Relaxed structures from a DFT study of interstitial Zr at the 30° Shockley partial in Si (Fd-3m)

They can include metastable forms and reference structures, such as a clean host or a free molecule. Learned potentials proposed many of the starting structures, and made any amorphous part.

The defect in the dipole's cell (Si576Zr, charge +1, net moment 1 μB), relaxed in r2SCAN:
577
Lattice="20.5541 -18.8822 0.9265 19.5229 18.8822 -0.7957 0 0 15.3992" pbc="T T T"
Si 11.992 9.027 -0.317
Si 27.57 9.817 -0.27
Si 25.384 6.666 -0.179
Si 25.364 9.015 -0.187
Si 14.231 9.81 -0.203
Si 14.257 12.179 -0.183
Si 16.55 3.533 -0.083
Si 23.223 3.529 -0.071
Si 16.5 5.889 -0.15
Si 23.173 5.881 -0.125
Si 18.725 6.668 -0.122
Si 18.707 9.024 -0.138
Si 20.93 9.805 -0.134
Si 20.939 12.162 -0.105
Si 23.158 12.946 -0.132
Si 16.499 12.955 -0.116
Si 23.192 15.302 -0.066
Si 21.015 2.74 -0.044
Si 16.556 15.316 -0.043
Si 18.799 16.108 -0.017
Si 12.376 -0.411 0.141
Si 18.909 -0.396 0.084
Si 14.548 0.39 0.069
Si 21.113 0.386 0.065
Si 12.42 -2.778 0.266
Si 25.74 -2.76 0.26
Si 28.079 -6.675 0.408
Si 10.288 -6.036 0.434
Si 10.282 -3.727 0.436
Si 30.317 -5.862 0.512
Si 30.322 -3.476 0.455
Si 8.05 -6.732 0.553
Si 5.876 -2.777 0.67
Si 32.593 -2.746 0.814
Si 5.949 -0.395 0.849
Si 3.785 0.407 0.94
Si 39.542 -0.406 1.065
Si 37.35 0.41 1.118
Si 4.066 2.761 1.163
Si 6.334 3.526 1.244
Si 32.852 -0.417 1.277
Si 6.378 5.891 1.321
Si 33.159 3.643 1.422
Si 33.153 5.976 1.477
Si 8.627 6.643 1.521
Si 30.966 2.876 1.627
Si 28.706 6.704 1.597
Si 28.694 9.047 1.624
Si 10.875 9.832 1.583
Si 9.183 -0.626 1.717
Si 10.95 2.693 1.681
Si 13.136 5.879 1.682
Si 26.507 5.893 1.733
Si 15.357 9.031 1.737
Si 24.254 9.796 1.748
Si 13.174 3.516 1.764
Si 26.542 3.541 1.784
Si 19.842 5.882 1.812
Si 15.367 6.669 1.76
Si 22.059 6.663 1.801
Si 22.038 9.016 1.787
Si 17.589 9.81 1.784
Si 24.254 12.145 1.774
Si 17.606 12.17 1.812
Si 19.836 12.953 1.829
Si 28.836 -0.407 1.915
Si 17.677 2.745 1.865
Si 24.341 2.742 1.855
Si 19.895 3.527 1.87
Si 19.885 15.31 1.9
Si 22.111 16.104 1.883
Si 15.592 -0.398 2.044
Si 22.237 -0.406 1.997
Si 11.243 0.367 2.038
Si 17.797 0.393 2.007
Si 24.429 0.389 1.975
Si 17.979 -16.104 2.094
Si 20.203 -15.314 2.079
Si 20.17 -3.536 2.117
Si 15.722 -2.751 2.13
Si 22.385 -2.756 2.126
Si 20.248 -12.956 2.151
Si 22.477 -12.177 2.169
Si 15.841 -12.138 2.201
Si 15.829 -9.794 2.229
Si 22.489 -9.817 2.199
Si 18.044 -9.017 2.193
Si 24.721 -9.042 2.247
Si 18.014 -6.667 2.181
Si 24.706 -6.681 2.226
Si 13.569 -5.902 2.243
Si 20.231 -5.888 2.173
Si 13.524 -3.55 2.193
Si 26.894 -3.533 2.224
Si 11.39 -9.062 2.346
Si 26.938 -5.896 2.305
Si 9.167 -2.886 2.327
Si 29.126 -2.728 2.306
Si 30.912 0.6 2.308
Si 29.2 -9.858 2.406
Si 11.375 -6.724 2.37
Si 31.449 -6.67 2.469
Si 6.942 -5.961 2.497
Si 6.959 -3.622 2.545
Si 33.696 -5.912 2.661
Si 33.745 -3.546 2.739
Si 7.252 0.362 2.698
Si 36.009 -2.772 2.816
Si 2.713 -0.409 2.858
Si 0.522 0.401 2.909
Si 36.274 -0.414 3.032
Si 34.114 0.411 3.147
Si 7.479 2.703 3.152
Si 34.212 2.789 3.307
Si 32.035 6.721 3.42
Si 9.748 3.43 3.538
Si 29.787 3.69 3.517
Si 9.754 5.822 3.48
Si 29.801 6.007 3.523
Si 11.993 9.026 3.536
Si 11.989 6.646 3.581
Si 27.584 9.804 3.577
Si 14.317 2.737 3.731
Si 27.646 2.76 3.705
Si 16.494 5.886 3.702
Si 23.181 5.882 3.724
Si 18.721 6.667 3.73
Si 25.394 6.67 3.668
Si 18.706 9.024 3.712
Si 25.37 9.021 3.662
Si 14.23 9.812 3.651
Si 20.93 9.807 3.716
Si 14.252 12.182 3.676
Si 20.944 12.164 3.743
Si 23.167 12.947 3.716
Si 16.494 12.955 3.74
Si 27.704 0.397 3.826
Si 21.022 2.742 3.805
Si 16.543 3.528 3.77
Si 23.231 3.53 3.778
Si 16.546 15.315 3.817
Si 23.213 15.306 3.78
Si 18.786 16.107 3.839
Si 18.939 -0.395 3.929
Si 25.526 -0.408 3.915
Si 21.138 0.39 3.915
Si 21.283 -16.115 3.997
Si 16.899 -15.301 4.042
Si 23.524 -15.323 4.022
Si 19.05 -2.749 4.032
Si 12.223 -0.428 4.048
Si 14.436 0.388 3.952
Si 23.58 -12.963 4.097
Si 16.926 -12.946 4.109
Si 19.146 -12.166 4.084
Si 19.149 -9.81 4.114
Si 21.372 -9.031 4.12
Si 21.348 -6.676 4.106
Si 16.901 -5.889 4.107
Si 23.574 -5.9 4.135
Si 16.843 -3.537 4.055
Si 23.518 -3.545 4.07
Si 12.412 -2.773 4.123
Si 25.74 -2.754 4.112
Si 25.822 -12.19 4.163
Si 12.511 -9.83 4.241
Si 25.844 -9.823 4.185
Si 14.716 -9.024 4.163
Si 14.691 -6.676 4.156
Si 28.084 -9.045 4.303
Si 28.089 -6.665 4.256
Si 10.243 -5.914 4.291
Si 10.222 -3.554 4.299
Si 30.343 -3.461 4.297
Si 8.046 -6.73 4.403
Si 30.328 -5.849 4.354
Si 5.916 -2.797 4.513
Si 6.127 -0.434 4.637
Si 32.628 -2.743 4.66
Si 3.919 0.389 4.745
Si 30.93 0.599 4.779
Si 32.987 -0.414 5.035
Si 39.487 -0.407 4.951
Si 37.294 0.402 5.015
Si 4.087 2.753 5.002
Si 6.349 3.517 5.077
Si 6.388 5.885 5.161
Si 33.139 3.623 5.251
Si 33.146 5.96 5.322
Si 30.941 2.868 5.356
Si 8.633 6.643 5.365
Si 10.875 9.839 5.432
Si 10.922 2.68 5.547
Si 13.127 5.869 5.537
Si 28.703 6.711 5.489
Si 28.693 9.05 5.494
Si 13.158 3.501 5.619
Si 26.542 3.543 5.637
Si 26.504 5.895 5.589
Si 15.361 6.662 5.611
Si 22.064 6.663 5.649
Si 15.355 9.026 5.588
Si 22.038 9.015 5.637
Si 17.588 9.807 5.634
Si 24.255 9.793 5.599
Si 24.25 12.141 5.629
Si 28.97 -0.375 5.698
Si 17.684 2.747 5.713
Si 24.345 2.742 5.709
Si 19.901 3.529 5.72
Si 19.846 5.883 5.66
Si 17.608 12.167 5.661
Si 19.839 12.952 5.677
Si 19.891 15.309 5.745
Si 22.12 16.105 5.724
Si 17.82 0.395 5.834
Si 24.445 0.389 5.837
Si 20.189 -15.315 5.934
Si 15.625 -0.399 5.852
Si 22.246 -0.404 5.858
Si 17.961 -16.112 5.953
Si 20.241 -12.958 6.003
Si 22.471 -12.173 6.021
Si 15.833 -12.147 6.048
Si 22.488 -9.814 6.048
Si 18.041 -9.021 6.044
Si 18.013 -6.669 6.034
Si 20.23 -5.89 6.024
Si 13.53 -3.554 6.042
Si 20.171 -3.536 5.968
Si 15.727 -2.752 5.972
Si 22.387 -2.756 5.976
Si 11.086 0.348 5.988
Si 15.826 -9.799 6.079
Si 24.722 -9.036 6.098
Si 24.712 -6.674 6.075
Si 13.574 -5.905 6.085
Si 26.911 -3.519 6.069
Si 29.148 -2.704 6.142
Si 11.39 -9.066 6.17
Si 11.378 -6.729 6.17
Si 26.947 -5.886 6.151
Si 29.202 -9.856 6.254
Si 31.445 -6.661 6.321
Si 9.141 -2.875 6.305
Si 6.937 -5.965 6.352
Si 6.942 -3.627 6.424
Si 33.69 -5.902 6.521
Si 33.733 -3.535 6.604
Si 35.994 -2.765 6.677
Si 2.769 -0.407 6.657
Si 0.574 0.399 6.722
Si 7.086 0.391 6.651
Si 36.162 -0.401 6.93
Si 9.138 -0.623 6.961
Si 33.962 0.425 7.038
Si 7.449 2.721 7.022
Si 34.168 2.787 7.16
Si 9.746 5.828 7.333
Si 32.035 6.724 7.267
Si 9.732 3.44 7.394
Si 29.845 3.558 7.351
Si 29.835 5.915 7.374
Si 11.984 6.649 7.432
Si 11.991 9.03 7.385
Si 27.572 9.814 7.429
Si 25.39 6.664 7.523
Si 25.366 9.013 7.514
Si 14.231 9.812 7.501
Si 14.255 12.181 7.524
Si 27.83 0.416 7.633
Si 14.33 2.737 7.577
Si 27.662 2.762 7.554
Si 16.55 3.534 7.618
Si 23.234 3.527 7.632
Si 16.5 5.89 7.551
Si 23.178 5.879 7.576
Si 18.726 6.669 7.579
Si 18.707 9.025 7.563
Si 20.931 9.806 7.566
Si 20.939 12.162 7.595
Si 23.159 12.946 7.568
Si 16.497 12.956 7.587
Si 23.192 15.302 7.634
Si 25.623 -0.402 7.74
Si 21.024 2.74 7.657
Si 16.554 15.316 7.663
Si 18.797 16.107 7.685
Si 21.295 -16.115 7.837
Si 12.374 -0.411 7.842
Si 18.916 -0.396 7.786
Si 14.545 0.39 7.771
Si 21.125 0.386 7.767
Si 16.869 -15.31 7.894
Si 23.535 -15.325 7.86
Si 23.585 -12.965 7.939
Si 19.138 -12.169 7.935
Si 16.838 -3.534 7.906
Si 23.526 -3.538 7.917
Si 19.046 -2.749 7.882
Si 16.916 -12.953 7.96
Si 25.827 -12.196 8.006
Si 19.148 -9.813 7.964
Si 25.846 -9.827 8.032
Si 14.71 -9.027 8.013
Si 21.372 -9.031 7.97
Si 14.682 -6.678 8.008
Si 21.353 -6.674 7.954
Si 16.893 -5.887 7.957
Si 23.579 -5.896 7.983
Si 12.419 -2.777 7.966
Si 25.752 -2.751 7.956
Si 12.497 -9.813 8.091
Si 28.086 -6.664 8.107
Si 10.287 -6.035 8.133
Si 10.281 -3.727 8.135
Si 30.326 -3.45 8.15
Si 28.084 -9.044 8.151
Si 30.322 -5.841 8.207
Si 8.05 -6.735 8.252
Si 5.876 -2.778 8.37
Si 32.597 -2.722 8.526
Si 5.947 -0.396 8.548
Si 3.782 0.407 8.64
Si 39.541 -0.407 8.772
Si 37.349 0.403 8.826
Si 4.067 2.761 8.861
Si 6.334 3.527 8.943
Si 32.845 -0.383 8.972
Si 6.378 5.892 9.019
Si 33.126 3.619 9.124
Si 33.143 5.957 9.172
Si 8.627 6.646 9.22
Si 30.912 2.894 9.314
Si 28.708 6.713 9.305
Si 28.694 9.052 9.329
Si 10.873 9.841 9.283
Si 9.181 -0.626 9.416
Si 10.949 2.693 9.381
Si 13.136 5.879 9.382
Si 26.514 5.891 9.439
Si 15.357 9.031 9.438
Si 24.257 9.794 9.449
Si 13.173 3.516 9.463
Si 26.562 3.536 9.494
Si 19.845 5.881 9.512
Si 15.367 6.669 9.46
Si 22.063 6.662 9.501
Si 22.04 9.015 9.487
Si 17.589 9.81 9.484
Si 24.255 12.144 9.474
Si 17.606 12.17 9.513
Si 19.836 12.953 9.529
Si 28.82 -0.399 9.632
Si 17.681 2.745 9.564
Si 24.359 2.74 9.559
Si 19.899 3.527 9.57
Si 19.885 15.31 9.601
Si 22.111 16.104 9.583
Si 15.594 -0.398 9.742
Si 22.276 -0.402 9.687
Si 11.241 0.367 9.738
Si 17.8 0.393 9.705
Si 24.485 0.387 9.657
Si 17.976 -16.11 9.787
Si 20.2 -15.316 9.774
Si 20.246 -12.959 9.847
Si 20.175 -3.534 9.815
Si 15.723 -2.751 9.829
Si 22.393 -2.754 9.822
Si 30.884 0.618 9.833
Si 22.475 -12.178 9.866
Si 15.831 -12.148 9.899
Si 15.826 -9.8 9.926
Si 22.488 -9.819 9.896
Si 18.042 -9.02 9.891
Si 24.72 -9.043 9.945
Si 18.015 -6.668 9.879
Si 24.705 -6.681 9.925
Si 13.57 -5.901 9.941
Si 20.233 -5.888 9.871
Si 13.525 -3.549 9.892
Si 26.893 -3.534 9.922
Si 11.39 -9.06 10.045
Si 26.936 -5.896 10.004
Si 9.167 -2.886 10.027
Si 29.117 -2.72 10.004
Si 29.2 -9.854 10.105
Si 11.375 -6.723 10.069
Si 31.445 -6.657 10.169
Si 6.944 -5.964 10.197
Si 6.96 -3.624 10.245
Si 33.692 -5.9 10.367
Si 33.734 -3.531 10.444
Si 7.251 0.363 10.397
Si 36.003 -2.767 10.521
Si 2.713 -0.409 10.56
Si 0.522 0.4 10.612
Si 36.265 -0.409 10.747
Si 34.101 0.417 10.852
Si 7.477 2.703 10.851
Si 34.225 2.794 11.001
Si 32.041 6.726 11.117
Si 9.747 3.431 11.237
Si 29.798 3.705 11.219
Si 9.753 5.822 11.178
Si 29.805 6.018 11.239
Si 11.992 9.028 11.234
Si 11.988 6.647 11.279
Si 27.586 9.803 11.283
Si 14.317 2.737 11.429
Si 27.667 2.749 11.423
Si 16.495 5.884 11.401
Si 23.185 5.88 11.424
Si 18.721 6.666 11.428
Si 25.397 6.669 11.37
Si 18.706 9.023 11.411
Si 25.372 9.019 11.364
Si 14.23 9.813 11.35
Si 20.931 9.806 11.415
Si 14.251 12.183 11.374
Si 20.945 12.163 11.442
Si 23.168 12.947 11.415
Si 16.493 12.956 11.44
Si 21.028 2.742 11.503
Si 16.543 3.527 11.468
Si 23.238 3.527 11.477
Si 16.545 15.316 11.515
Si 23.213 15.305 11.479
Si 18.785 16.108 11.539
Si 18.951 -0.394 11.621
Si 25.542 -0.408 11.63
Si 14.436 0.387 11.65
Si 21.154 0.389 11.602
Si 27.728 0.382 11.556
Si 21.281 -16.115 11.692
Si 16.908 -15.296 11.732
Si 23.523 -15.323 11.72
Si 19.054 -2.747 11.729
Si 12.223 -0.428 11.747
Si 23.579 -12.964 11.794
Si 16.931 -12.941 11.805
Si 19.149 -12.162 11.781
Si 19.151 -9.807 11.812
Si 21.374 -9.03 11.818
Si 21.349 -6.674 11.804
Si 16.904 -5.886 11.805
Si 23.574 -5.901 11.834
Si 16.846 -3.535 11.753
Si 23.519 -3.544 11.77
Si 12.413 -2.774 11.823
Si 25.741 -2.757 11.812
Si 25.82 -12.191 11.861
Si 12.514 -9.826 11.939
Si 25.842 -9.825 11.884
Si 14.719 -9.02 11.861
Si 14.693 -6.672 11.854
Si 28.081 -9.045 12.002
Si 28.082 -6.667 11.958
Si 10.244 -5.915 11.991
Si 10.223 -3.554 11.999
Si 30.315 -3.454 12.003
Si 8.047 -6.731 12.106
Si 30.318 -5.844 12.056
Si 5.917 -2.797 12.212
Si 30.955 0.719 12.233
Si 6.129 -0.434 12.336
Si 32.598 -2.727 12.366
Si 3.921 0.389 12.445
Si 39.486 -0.406 12.658
Si 37.294 0.41 12.718
Si 4.085 2.753 12.701
Si 32.952 -0.394 12.752
Si 6.348 3.517 12.777
Si 33.226 3.693 12.946
Si 6.386 5.885 12.861
Si 31.044 2.964 13.033
Si 33.181 6.011 13.019
Si 8.631 6.642 13.065
Si 10.873 9.837 13.131
Si 10.922 2.679 13.246
Si 13.127 5.868 13.235
Si 28.706 6.706 13.2
Si 28.696 9.048 13.203
Si 13.158 3.501 13.317
Si 26.544 3.54 13.337
Si 26.506 5.893 13.294
Si 15.361 6.661 13.31
Si 22.062 6.662 13.346
Si 15.355 9.024 13.285
Si 22.038 9.015 13.335
Si 17.589 9.805 13.333
Si 24.254 9.794 13.298
Si 24.25 12.142 13.328
Si 17.683 2.746 13.41
Si 24.344 2.742 13.414
Si 19.899 3.528 13.416
Si 19.845 5.882 13.358
Si 17.61 12.165 13.359
Si 19.84 12.951 13.375
Si 19.892 15.309 13.443
Si 22.121 16.105 13.423
Si 15.628 -0.399 13.548
Si 28.909 -0.43 13.482
Si 17.824 0.394 13.526
Si 24.433 0.389 13.534
Si 17.967 -16.104 13.647
Si 20.193 -15.314 13.631
Si 22.239 -0.404 13.557
Si 20.241 -12.957 13.701
Si 22.47 -12.176 13.719
Si 15.863 -12.114 13.745
Si 22.484 -9.819 13.747
Si 18.054 -9.006 13.743
Si 18.019 -6.658 13.733
Si 20.234 -5.884 13.724
Si 13.531 -3.554 13.741
Si 20.173 -3.532 13.668
Si 15.728 -2.752 13.67
Si 22.388 -2.755 13.675
Si 11.087 0.348 13.688
Si 15.841 -9.775 13.777
Si 24.716 -9.046 13.797
Si 24.701 -6.687 13.776
Si 13.575 -5.906 13.784
Si 26.889 -3.546 13.771
Si 11.391 -9.066 13.87
Si 11.379 -6.729 13.87
Si 26.93 -5.906 13.855
Si 29.118 -2.744 13.871
Si 29.2 -9.857 13.953
Si 31.441 -6.663 14.018
Si 9.141 -2.875 14.005
Si 6.937 -5.964 14.053
Si 6.942 -3.626 14.124
Si 33.686 -5.901 14.216
Si 33.73 -3.531 14.289
Si 35.988 -2.763 14.373
Si 2.773 -0.407 14.356
Si 0.58 0.4 14.421
Si 7.088 0.391 14.35
Si 36.149 -0.399 14.628
Si 9.139 -0.623 14.661
Si 33.951 0.491 14.744
Si 7.449 2.721 14.721
Zr 30.927 0.708 14.84
Si 34.212 2.838 14.864
Si 29.856 3.503 15.046
Si 9.746 5.828 15.032
Si 32.045 6.725 14.966
Si 9.733 3.44 15.093
Si 29.852 5.891 15.077
Si 11.984 6.648 15.13
Si 27.731 0.379 15.347
Si 14.33 2.737 15.275
Si 27.648 2.737 15.256
Si 21.294 -16.114 15.537
Si 25.539 -0.413 15.471
Si 16.907 -15.278 15.595
Si 23.534 -15.325 15.561
Si 23.583 -12.966 15.639
Si 19.152 -12.155 15.636
Si 16.837 -3.533 15.606
Si 23.518 -3.543 15.621
Si 19.045 -2.749 15.581
Si 16.934 -12.926 15.66
Si 25.825 -12.199 15.706
Si 19.155 -9.802 15.664
Si 25.843 -9.831 15.732
Si 14.713 -9.025 15.713
Si 21.377 -9.027 15.67
Si 14.682 -6.676 15.708
Si 21.352 -6.672 15.656
Si 16.893 -5.886 15.658
Si 23.576 -5.899 15.685
Si 12.497 -9.811 15.792
Si 28.081 -9.052 15.851
